First-principles data

F⁻ formation from gaseous ClF5 by electron-induced ion-pair dissociation, leaving ClF4⁺ by B2GP-PLYP-D3(BJ)//ωB97X-D3(BJ) (remark: not checked against measurements) -> thermochemical reaction threshold ΔE(0 K) 9.43 eV
gaseous MoOCl(OEt), name: chloro(ethoxo)oxomolybdenum by binary-encounter-Bethe (BEB) theory on Hartree-Fock orbitals with an ωB97M-V threshold (remark: not checked against measurements; Hartree-Fock's electronic state may differ from DFT's) -> k_ion (Maxwellian electrons, k_BT = 2 eV) 2.4e-16 m³/s, k_ion (Maxwellian electrons, k_BT = 3 eV) 2.1e-15 m³/s, k_ion (Maxwellian electrons, k_BT = 5 eV) 1.5e-14 m³/s, k_ion (Maxwellian electrons, k_BT = 10 eV) 9e-14 m³/s
P_S defect in a free-standing 1T-SnS2 monolayer by r2SCAN+rVV10 (remark: not checked against measurements) -> formation energy when neutral (from black P and α-S) 2.39 eV
vitreous HfSiO4, one triplet O2 molecule, one simulation cell's bottleneck, Hf4Si2O6 ring, centered 1.99 Å from the closest atom of the pristine glass, closest contact O···O = 2.45 Å by r2SCAN+rVV10 (remark: not checked against measurements; a learned potential made the glass; the search can miss sites where the gas takes an electron or reacts) -> E_a for permeation (highest transition state on the easiest route through the glass vs. the free gas) 0.90 eV, activation energy for diffusion, from the most stable site to the top of the easiest path through the glass 1.31 eV, zero-point energy (ZPE) correction to the energy barrier for permeation 0.05 eV
amorphous SiO2 with 4.1 OH per nm², reaction O-[C3H9Si]* + HfCp2Me2 → O-Hf(C5H5)2Me* + [C3H9Si]Me (HfCp2Me2 = bis(cyclopentadienyl)dimethylhafnium) at a full inhibitor layer of (dimethylamino)trimethylsilane (bound by SiMe3(NMe2) + H* → SiC3H9* + C2H7N; 2.8 per nm²), less one molecule per cell,, 1.45 nm² cell by HSE06-D3(BJ)//r2SCAN+rVV10 (remark: not checked against measurements; one patch of a glass that a learned potential made; the separated products may be too high; the slab has a lower form) -> ΔE_rxn (separated reactants → separated products) -0.71 eV
amorphous InGaZnO4 (cooled at 3 K/ps), O atom (bonded to 1 In, 1 Ga and 2 Zn; 3.48 Å from the defect) at interstitial H (charge -1; as a hydroxyl; nearest metals Zn at 2.3 Å, Zn at 2.5 Å, In at 2.6 Å, In at 2.6 Å and Ga at 3.0 Å) by LAK on r2SCAN geometries (remark: such values missed their lab check; a learned potential made the glass; it may ionize in a larger cell; metals trap two of the electrons, and in HSE06 such forms are almost never as stable as charge +1) -> nuclear quadrupole coupling constant C_Q of ¹⁷O -3.98 MHz
splitting of surface-bound Ta(CH3O)(NH) into surface-bound Ta(CH3O) and NH on the nitrogen-terminated (10-11) face of the epsilon phase of TaN by r2SCAN+rVV10//rev-vdW-DF2 (remark: this method puts whole depositions too far uphill) -> reaction energy at infinite separation of the adsorbed species 0.28 eV
H loss from cyclo[CH2CH2CH2CH2CH2CH2CH2CH]* to the surface, giving cyclo[CH2CH2CH2CH2CH2CH2CHCH]* + H*, on Cu(111) by optB88-vdW//rev-vdW-DF2 (remark: the same calculation in rev-vdW-DF2 missed its lab check) -> activation energy (E_a) relative to the adsorbed reactant state 0.63 eV
amorphous In-Ga-Zn oxide (In:Ga:Zn = 3:1:1), O atom (bonded to 2 In and 1 Ga at 1.81 to 2.14 Å), defect-free, quenched sample 3 by r2SCAN meta-GGA (remark: such values missed their lab check; a learned potential made the glass) -> nuclear quadrupole coupling constant C_Q of ¹⁷O 5.02 MHz, EFG tensor asymmetry 0.55
reaction Co(iPr-amd)2* → Co(CH3CH(CH2)NC(CH3)NCH(CH3)CH3)(iPr-amd)* + H* on Co/Si-terminated CoSi(100), iPr-amd: N,N'-diisopropylacetamidinate by harmonic transition-state theory on RPBE//rev-vdW-DF2 (remark: may be bound too weakly, as this method favours another spin; the barrier may be too low, as DFT didn't follow the whole path) -> log10 of the reverse rate constant in s⁻¹ at 300 °C, per site at unit coverages 8.0, log₁₀ of the surface reaction probability per collision from the gas phase at 300 °C -13.7
amorphous-phase In2O3, O atom (bonded to 4 In; 2.77 Å from the defect) at an O vacancy (charge +2; the missing O was bonded to 3 In; nearest metals In at 2.5 Å, In at 2.7 Å, In at 2.8 Å, In at 2.9 Å and In at 3.6 Å) by HSE06 on r2SCAN geometries (remark: such values missed their lab check; a learned potential made the glass) -> nuclear quadrupole coupling constant C_Q of ¹⁷O 2.59 MHz
IrAl (Pm-3m), isolated [110] wire in vacuum, 0.57 nm in diameter,, 8 atoms/cell, cell formula Al4Ir4 by r2SCAN meta-GGA -> average relaxation-induced bond strain with respect to the ideal as-cut geometry -2.0 %, greatest width of the nanowire between atomic centres 4.2 angstrom
monoclinic hafnium oxide (P21/c), C dopant on an O site, S = 1/2 center of charge -1 and roughly C1 symmetry, on the O site coordinated by 4 Hf at 2.20 Å on average by DD-PBE0 on HSE06 geometries (remark: this charge is never the stable one) -> net unpaired spin on all carbon atoms combined 0.69 electrons, net unpaired spin on all hafnium atoms combined 0.12 electrons, net unpaired spin on all oxygen atoms combined 0.18 electrons
Rh(EtCp)(CO)2 adsorbed on Rh(111) by RPBE//rev-vdW-DF2 (remark: the same calculation in rev-vdW-DF2 missed its lab check on binding energies) -> G_ads (harmonic), 10 Pa, 200 °C 0.11 eV, G_ads (harmonic), 10 Pa, 300 °C 0.41 eV, G_ads (harmonic), 10 Pa, 400 °C 0.70 eV
an O vacancy in amorphous In-Ga oxide (In:Ga = 1:2), mean over sites by HISS + transition-state theory with r2SCAN prefactors (remark: a learned potential made the glass; not checked against measurements) -> log10 of the vacancy hop rate (s⁻¹), lowest-barrier hop, charge state +2, 100 °C 2.4, log10 of the vacancy hop rate (s⁻¹), lowest-barrier hop, charge state +2, 250 °C 5.2, log10 of the vacancy hop rate (s⁻¹), lowest-barrier hop, charge state +2, 400 °C 7.0
Si(111), with one OH on each top Si atom, recoil ejection of H from the surface, kick along the outward normal to the H atom, which has 1 H-O bond to the surface and lies 0.01 Å below the highest atom, 1.15 nm² cell at 0 K by RPBE on r2SCAN geometries (remark: the same calculation in r2SCAN missed its lab check on differences between elements' cohesive energies) -> single-point removal energy of neutral H with no geometry optimization 4.12 eV
reaction 2 NiCp2(g) + SiH4(g) → Ni2Si(s) + 4 CpH(g) by optB88-vdW//rev-vdW-DF2 (remark: this method missed its lab check, putting depositions too far uphill) -> ΔE_elec of reaction -3.43 eV, reaction free energy at 200 °C with each gas at 1 bar -3.93 eV, reaction free energy at 300 °C with each gas at 1 bar -4.08 eV, reaction free energy at 400 °C with each gas at 1 bar -4.22 eV
O vacancy occupied by two H in amorphous In-Ga-Zn oxide with In:Ga:Zn = 1:1:4, site-averaged by HISS (remark: a learned potential made the glass; not checked against measurements; a larger cell would probably lower r2SCAN's barrier at some sites) -> minimum elementary-step reaction barrier from two metal-coordinated H to H2 (defect charge 0) 1.87 eV
F in a subsurface interstitial site of stepped Mo(321), 1.8 F nm⁻², minimum-energy subsurface site no deeper than 2.15 Å by RPBE on rescaled rev-vdW-DF2 geometries (remark: the same calculation in rev-vdW-DF2 missed its lab check on pure metals; a host atom moved far off its site) -> solution energy E_sol of F relative to HF(g) − ½ H2(g) (E_sol < 0 exothermic) 3.93 eV, energy with respect to surface-adsorbed F 5.64 eV
Ca2AgSi3 (Fmmm), r2SCAN-optimized geometry with lattice parameters a < b < c by LAK -> average carrier speed at the Fermi level 5.14 ×10⁵ m/s
CH3C(CH2)OH* on Al-terminated RuAl(100) by detailed balance with unit sticking on rev-vdW-DF2 (remark: this method missed its lab check on binding energies) -> log10 of the thermal desorption rate constant k_des in s⁻¹ at 200 °C 3.8, log10 of the thermal desorption rate constant k_des in s⁻¹ at 300 °C 6.3, log10 of the thermal desorption rate constant k_des in s⁻¹ at 400 °C 8.0
germanium (100) surface in the 2×1 reconstruction with one hydrogen atom at each end of every dimer, etch step (*Ge)2GeF2 + HF(g) + H2O(g) → (*Ge)GeF3 + *GeH + H2O(g) (HF breaking the Ge-Ge back bond, with H2O as the proton's relay; once the site has reacted with 1 HF), supercell cross-section 1.28 nm² by r2SCAN+rVV10 (remark: its k-points omit Γ, so the gap may be too wide) -> E_HOMO (slab, before reaction, vs. vacuum) -5.26 eV, pre-reaction lowest unoccupied energy level of the slab with respect to vacuum -3.79 eV, slab HOMO energy vs. vacuum after reaction, with any gas-phase product removed -5.47 eV
theta-alumina (C2/m), pair made of H at an interstitial site and a Si dopant on an Al site, most favourable atomic arrangement for each defect charge by HSE06 hybrid DFT (remark: the pair may not be bound; not checked against measurements) -> charge-state +2 relaxation volume, Fermi level pinned to the valence band edge 1.4 Å³, V_rel (q = +2, E_F = CBM) 16.0 Å³, slope of defect formation energy vs. (001) biaxial tensile strain, charge state +2, Fermi level at VBM -57 meV/%, rate of change of formation energy with axial tensile strain, stress applied along [100] only, charge +2, electron chemical potential at the valence band maximum -35 meV/%
a free-standing (010) film of 8 cation layers cut from non-polar orthorhombic (Pbcn) Hf0.5Zr0.5O2, indexed on a 4.9 × 5.7 × 5.2 Å cell, Hf and Zr in alternate planes, bare by one-shot HSE06 on r2SCAN+rVV10 orbitals and geometries (remark: not checked against measurements) -> surface formation energy (mean of both faces) 1.3 J/m^2, energy above the bulk monoclinic (P21/c) polymorph 349.1 meV per cation, bulk energy difference ΔE, parent phase minus monoclinic (P21/c) phase 82.2 meV per cation
zinc-blende SiGe (F-43m), vacancy of Si, an ordered alloy, charge -2, spin 1, about C3v symmetry, nucleus: Si with 4 Ge at 2.40 to 2.44 Å, 2.44 Å from the atom with the most spin, mean of 6 alike by PBEsol on HSE06 geometries (remark: the ground state is unsure) -> atomic spin population (Voronoi partitioning) 0.052 electrons
bare TiN(100), reaction [C2H5O]* + MoF6 → F* + [C2H5O]MoF5 at a full inhibitor layer of ethanol (bound by EtOH → C2H5O* + ½ H2; 6.7 per nm²), 1.78 nm² cell, gas at 10 Pa by transition-state theory on r2SCAN+rVV10 (remark: not checked against measurements; each molecule is taken to wait as the bound ion; from a constrained structure, not a true saddle; with estimated vibrations) -> log10 γ (γ = reaction probability per collision) at 400 °C -0.7
gas-phase dissociative electron attachment e⁻ + SiCpF3 → SiCpF2⁻ (rearranged) + F by B2GP-PLYP-D3(BJ)//ωB97X-D3(BJ) (remark: not checked against measurements) -> thermochemical reaction threshold ΔE(0 K) 4.73 eV
diamond (carbon), Sb at a substitutional site, most favourable atomic arrangement for each defect charge by HSE06 hybrid DFT (remark: it may have changed its form) -> ΔE_form (+1% strain, uniaxial stress ∥ [110], q = 0, most stable orientation) -622 meV
cleavage of the Hf–O bond of the hafnium silicate cluster model Hf(OH)3-OSi(OH)3 by OH⁻ in water, with 3 extra water molecules treated explicitly, 1 mol L⁻¹ etchant, via hydrolysis by PBE0-D3(BJ)/SMD//B3LYP-D4 (remark: this method missed its lab check; includes the metal's uptake of water; the metal may hold too few waters; forms with a further bridge, which can be much lower, were left out) -> G(reactant complex) − G(separated reactants) at 25 °C -72.3 kJ mol⁻¹, Gibbs energy of the activated complex for hafnium–oxygen bond rupture minus that of the isolated reactants at 25 °C -27.0 kJ mol⁻¹, product-complex free energy at 25 °C, referenced to the free reactants -55.5 kJ mol⁻¹
substitutional chlorine impurity (Cl_O) in amorphous In-Ga-Zn-O of composition In:Ga:Zn = 2:1:2, O site, original bond lengths 1.98 Å (Zn), 2.08 Å (In), 2.09 Å (In), Fermi energy at the CBM, relative to ½Cl2 and ½O2 by HSE06 (relaxed in HSE06) (remark: a learned potential made the glass; not checked against measurements; one site in one model; the ion has left its site, so it's more like an interstitial near a neutral vacancy) -> formation energy in charge state -1 2.10 eV
gas-phase ion-pair formation e⁻ + SiMe2 → SiMe⁺ + CH3⁻ + e⁻ by r2SCAN-D4//ωB97X-D3(BJ) (remark: not checked against measurements) -> thermochemical reaction threshold ΔE(0 K) 10.21 eV
aqueous HF + HCl etch step that breaks the Si-O bond of the SiO2 model cluster Si(OSiH3)F2-OSiH3, 3 extra explicit H2O, [preassociated etchant] = 1 M, associative mechanism by ωB97M-V/SMD//B3LYP-D4 (remark: this method missed its lab check) -> effective activation Gibbs energy at 25 °C (maximum rise above the lowest preceding minimum, reactants included) 47.4 kJ mol⁻¹, common logarithm of the transition-state theory (TST) rate per bond per second with 1 molar pre-associated etchant at 25 °C 4.5